Simulation summary

According to transition-state theory on rev-vdW-DF2//r2SCAN+rVV10, the reaction O-H* + WOCl4 → O-WOCl3* + HCl at a full inhibitor layer of (dimethylamino)trimethylsilane (bound by SiMe3(NMe2) + H* → SiC3H9* + C2H7N; 2.7 per nm²), less one molecule per cell, on a-Al2O3 with an OH site density of 7.2 sites/nm² (supercell area 1.11 nm², p_gas = 10 Pa) (remark: not checked against measurements; one patch of a glass that a learned potential made; the slab has a lower form; with estimated vibrations) has an Arrhenius activation energy of the surface reaction starting from the adsorbed state at 400 °C of 0.52 eV, a log10(k/s⁻¹) from the adsorbed state at 400 °C of 9.3, a log10(k_rev/s⁻¹) at 400 °C of 6.9 and a lg of the reactive collision probability at the surface at 400 °C of -0.4. According to optB88-vdW//r2SCAN+rVV10, MoCl5 adsorbed on a full inhibitor layer of (dimethylamino)trimethylsilane (bound by SiMe3(NMe2) → SiC3H9* + C2H6N*; 1.1 per nm²), less one molecule per cell, on (110)-oriented Mo with a (2×1) superstructure of O in threefold hollows (one O per two surface Mo atoms) (lateral cell area: 1.82 nm²) (remark: not checked against measurements) has an adsorption energy of the intact molecule, negative when bound of -2.43 eV. According to r2SCAN+rVV10, the reaction C4H9S* → C4H8 + SH* at a full inhibitor layer of butanethiol (bound by BuSH + OH* → C4H9S* + H2O; 5.7 per nm²) on wurtzite CoO(0001) with 5.7 bridging OH per nm² (a model of cobalt's native oxide) (1.40 nm² cell) (remark: a structure isn't fully relaxed) has a d_TS(H–S) of the bond formed in the reaction of 1.89 Å, a S–C separation at the saddle point for the bond that breaks of 3.80 Å, a C–H separation at the saddle point for the bond that breaks of 1.19 Å, a lower bound for the imaginary normal-mode frequency of the first-order saddle point of 137 cm^-1 and a zero-point vibrational energy correction to the reaction barrier of -0.20 eV. According to transition-state theory on r2SCAN+rVV10, bis(ethylcyclopentadienyl)ruthenium adsorbed on a full inhibitor layer of butanoic acid (bound by nPrCOOH → C4H7O2* + ½ H2; 5.6 per nm²) on bare TiN(100) (1.78 nm² cell, gas at 10 Pa) (remark: not checked against measurements; with estimated vibrations) has a log10 of the equilibrium fractional coverage of the molecular (non-dissociated) precursor state at 250 °C, ignoring its reactions of -9.2. At the r2SCAN+rVV10 level, the reaction Co(C5H5)(CO)* + H2 → CoH(CO)* + CpH on amorphous Si3N4 with 4.3 NH2 and 4.3 NH per nm², carrying the product of CoCp(CO)2 → Co(C5H5)(CO)* + CO (lateral cell area: 1.16 nm²) (remark: not checked against measurements; a spin crossing wasn't calculated; its edge-sharing tetrahedra may be unusually reactive; one patch of a glass that a learned potential made; the precursor's own reaction is doubtful; the reference surface relaxed to a lower form; the slab has a lower form) shows a transition-state energy relative to the separated reactants of 1.18 eV. According to optB88-vdW//r2SCAN+rVV10, the reaction Hf(NMe2)4 → HfC8H24N4(H)* (in which the surface's O-H bond parts, with what it took from the surface in brackets; Hf(NMe2)4 = tetrakis(dimethylamido)hafnium) at a full inhibitor layer of 1,2-ethanedithiol (bound by ethanedithiol + OH* → C2H5S2* + H2O; 3.3 per nm²) on amorphous HfO2 with 6.7 OH per nm² (1.19 nm² cell) (remark: not checked against measurements; one patch of a glass that a learned potential made; other bonds change too) has an E(adsorbed products) − E(separated reactants) of -1.50 eV. According to transition-state theory on r2SCAN+rVV10, the reaction HfCl4 → HfCl3* + Cl* at a full inhibitor layer of p-toluidine (bound by toluidine → C7H8N* + ½ H2; 4.0 per nm²) on pristine Cu(111) (supercell area 1.48 nm², p_gas = 10 Pa) (remark: not checked against measurements; from a constrained structure, not a true saddle; the inhibitors move aside, over an unknown barrier; the product can fall back, so it assumes a further step that takes 1 s; the top may be a constrained point on the way into the layer; with estimated vibrations) has a log10(r_net / s⁻¹) per site at 150 °C, competing reactions neglected of -11.4, a log10(r_net / s⁻¹) per site at 250 °C, competing reactions neglected of -11.5 and a log10(r_net / s⁻¹) per site at 350 °C, competing reactions neglected of -11.6. At the optB88-vdW//r2SCAN+rVV10 level, the reaction C5H9O2* + H2 → tBuCOOH + H* at a full inhibitor layer of pivalic acid (bound by tBuCOOH → C5H9O2* + ½ H2; 3.8 per nm²) on pristine Ru(0001) (lateral cell area: 1.57 nm²) (remark: r2SCAN+rVV10 missed its lab check on layers' densities and losses; a bond of the adsorbed molecule is much longer than in the gas) shows an activation energy from the adsorbed state of 0.68 eV.